| Crystal | Symmetry | Theory | Remark | Energy of mixing from Ca3NAs and Ca3NP in the Pnma structure [meV/atom] |
|---|---|---|---|---|
| Ca12N4As3P | Pm, #6 | rev-vdW-DF2 | doubtful: it includes the strain energy of another functional's geometry | 1.708 |